{"compound": "POF3 adsorbed on the Ru (0001) facet", "method": "RPBE//rev-vdW-DF2", "remark": "the same calculation in rev-vdW-DF2 missed its lab check; some starts fell apart, so it may be short-lived", "adsorption energy (negative values indicate binding) [eV]": 0.01, "reaction energy of formation from gaseous H2O, PH3, HF and H2 [eV]": -1.21}
{"compound": "Hf(OMe)4 adsorbed on hydroxylated anatase TiO2(001), with 4.7 terminal OH per nm²", "system": "coverage 0.78 per nm², intact", "method": "ωB97M-V//r2SCAN+rVV10", "remark": "not checked against measurements; the real surface's reconstruction is left out; counts from the monomer, though the vapour can be largely dimers", "E_ads (negative for stable adsorption) [eV]": -2.85}
{"compound": "HCl on clean Al(111)", "system": "molecular adsorption, coverage 0.91 nm⁻²", "method": "r2SCAN+rVV10", "remark": "this method missed its lab check; at best metastable, as a reacted form is lower in r2SCAN+rVV10", "E_ads (negative for stable adsorption) [eV]": -0.19}
{"compound": "EtCOOH adsorbed on β-Si3N4(0001) with 6.0 NH2 and 6.0 NH per nm²", "system": "coverage 0.67 per nm², intact", "method": "HSE06-D3//r2SCAN+rVV10", "remark": "not checked against measurements", "E_ads (negative for stable adsorption) [eV]": -0.77}
{"compound": "Nb(NtBu)(NEt2)3 adsorbed on α-cristobalite SiO2(101) with 4.9 single silanols per nm²", "system": "molecular adsorption, coverage 0.61 nm⁻²", "method": "ωB97M-V//r2SCAN+rVV10", "remark": "the same calculation in r2SCAN+rVV10 missed its lab check; at best metastable, as a reacted form is lower in r2SCAN+rVV10", "E_ads (negative for stable adsorption) [eV]": -1.24}
{"compound": "HCHO adsorbed on Si-terminated ZrSi2(021) (axes c < a < b)", "method": "rev-vdW-DF2", "remark": "this method missed its lab check", "adsorption energy (negative values indicate binding) [eV]": -1.90, "E_f [CH4(g)/H2O(g)/H2(g) reference] [eV]": 0.44}
{"compound": "atomic F adsorbed on clean Pd(111)", "system": "coverage of 0.95 × 10¹⁴ cm⁻²", "method": "vdW-DF2", "remark": "the same calculation in r2SCAN+rVV10 missed its lab check", "E_ads (negative for stable adsorption) [eV]": -3.22, "adsorption energy relative to ½ F2 [eV]": -2.30}
{"compound": "Si-terminated hexagonal MoSi2(10-11) with adsorbed MoF4", "method": "RPBE//rev-vdW-DF2", "remark": "the same calculation in rev-vdW-DF2 missed its lab check; the surface itself rearranges", "adsorption energy (negative values indicate binding) [eV]": -1.17, "ΔEf (vs. Mo(s), HF(g), H2(g)) [eV]": -1.20}
{"compound": "WCl5 adsorbed on bare Si(100), with buckled dimers (p(2×2))", "system": "coverage 0.85 per nm², intact", "method": "rev-vdW-DF2//r2SCAN+rVV10", "remark": "the same calculation in r2SCAN+rVV10 missed its lab check; at best metastable, as a reacted form is lower in r2SCAN+rVV10", "E_ads (negative for stable adsorption) [eV]": -2.34}
{"compound": "SiH4/m-ZrO2(-111) adsorption system, fluorinated surface with 18.0 fluorine atoms/nm²", "system": "molecular adsorption, coverage 0.75 nm⁻²", "method": "RPA@PBEsol//r2SCAN+rVV10", "remark": "not checked against measurements; the surface is metastable, as it has a lower form", "E_ads (negative for stable adsorption) [eV]": -0.22}
{"compound": "Ge(100)-(2×1) with one H on each dimer atom and adsorbed MoO2Cl2", "system": "molecular adsorption, coverage 0.78 nm⁻²", "method": "RPBE-D3//r2SCAN+rVV10", "remark": "not checked against measurements; at best metastable, as a reacted form is lower in r2SCAN+rVV10", "E_ads (negative for stable adsorption) [eV]": -0.50}
{"compound": "CH3CCH adsorbed on the Co/Si termination of CoSi2(110)", "method": "r2SCAN+rVV10//rev-vdW-DF2", "remark": "the same calculation in rev-vdW-DF2 missed its lab check", "adsorption energy (negative values indicate binding) [eV]": -2.87, "ΔEf [CH4(g)/H2(g) reference] [eV]": 2.44}
{"compound": "SiCl4/RhSi(011) (MnP-type, Si-terminated, axes b < a < c)", "method": "r2SCAN+rVV10//rev-vdW-DF2", "remark": "the same calculation in rev-vdW-DF2 missed its lab check", "adsorption energy (negative values indicate binding) [eV]": -0.51, "E_f [HCl(g)/SiH4(g)/H2(g) reference] [eV]": -3.83}
{"compound": "CF2 adsorbed on fluorinated bixbyite In2O3(111) with 3.4 bridging F per nm²", "system": "molecular adsorption, coverage 0.56 nm⁻²", "method": "RPBE-D3//r2SCAN+rVV10", "remark": "not checked against measurements; electrons probably enter the slab's conduction band, so it's sensitive to the cell and method; at best metastable, as a reacted form is lower in r2SCAN+rVV10; a bond of the surface opens", "E_ads (negative for stable adsorption) [eV]": -2.31}
{"compound": "SiH(NMe2)3 adsorbed on a free monolayer of MoS2, with one top S in 16 missing", "system": "molecular adsorption, coverage 0.72 nm⁻²", "method": "r2SCAN+rVV10", "remark": "not checked against measurements; the gap nearly closes, so it's sensitive to the cell and method", "E_ads (negative for stable adsorption) [eV]": -0.67}
{"compound": "(1,5-cyclooctadiene)dimethylplatinum adsorbed on hydroxylated α-Al2O3(0001), with 15.3 bridging OH per nm²", "system": "molecular adsorption, coverage 0.73 nm⁻²", "method": "ωB97M-V//r2SCAN+rVV10", "remark": "not checked against measurements", "E_ads (negative for stable adsorption) [eV]": -0.98}
{"compound": "MoO2Cl2 adsorbed on Mo(110) already carrying 23.2 B adatoms per square nanometre", "system": "cell cross-section 1.12 nm^2", "method": "r2SCAN+rVV10//rev-vdW-DF2", "remark": "the same calculation in rev-vdW-DF2 missed its lab check on clean surfaces", "adsorption energy (negative values indicate binding) [eV]": -1.91}
{"compound": "GaMe3 adsorbed on bare cubic TaN(100), distorted", "system": "molecular adsorption, coverage 0.65 nm⁻²", "method": "vdW-DF2", "remark": "the same calculation in r2SCAN+rVV10 missed its lab check; the thin slab distorts; the surface is metastable, as it has a lower form", "E_ads (negative for stable adsorption) [eV]": -0.60}
{"compound": "WOCl2 adsorbed on the W (110) facet", "method": "optB88-vdW//rev-vdW-DF2", "remark": "the same calculation in rev-vdW-DF2 missed its lab check; some starts fell apart, so it may be short-lived", "adsorption energy (negative values indicate binding) [eV]": -5.11, "energy of formation from W(s), HCl(g), H2O(g) and H2(g) [eV]": -3.91}
{"compound": "W(CO)6 on wurtzite-type ZnO(10-10) bearing 3.0 singly coordinated OH, 3.0 bridging OH and 3.0 molecular H2O per nm²", "system": "molecular adsorption, coverage 0.75 nm⁻²", "method": "r2SCAN+rVV10", "remark": "not checked against measurements", "E_ads (negative for stable adsorption) [eV]": -0.58}
{"compound": "atomic O adsorbed on fluorinated monoclinic HfO2(001), with 7.6 bridging F per nm²", "system": "coverage of 0.95 × 10¹⁴ cm⁻²", "method": "RPBE-D3//r2SCAN+rVV10", "remark": "not checked against measurements; one of several forms of this termination; the surface is metastable, as it has a lower form", "E_ads (negative for stable adsorption) [eV]": -1.75, "adsorption energy relative to ½ O2 [eV]": 1.14}
{"compound": "SiH2Cl2 adsorbate on dimerized Si0.5Ge0.5(100), 2×1 reconstruction, every dimer atom carrying exactly one Cl", "system": "molecular adsorption, coverage 0.82 nm⁻²", "method": "ωB97M-V//r2SCAN+rVV10", "remark": "not checked against measurements; one random arrangement of the alloy", "E_ads (negative for stable adsorption) [eV]": -0.29}
{"compound": "atomic Cl adsorbed on GaAs(100)-(2×2), ending in As dimers with one H each", "system": "coverage 0.78 per nm²", "method": "r2SCAN+rVV10", "remark": "not checked against measurements; a bond of the surface opens", "E_ads (negative for stable adsorption) [eV]": -2.17, "adsorption energy relative to ½ Cl2 [eV]": -0.86}
{"compound": "AlH2Cl adsorbed on Al-terminated Al3Ti(110)", "method": "r2SCAN+rVV10//rev-vdW-DF2", "remark": "the same calculation in rev-vdW-DF2 missed its lab check", "adsorption energy (negative values indicate binding) [eV]": -2.14, "ΔEf (vs. Al(s), HCl(g), H2(g)) [eV]": -2.24}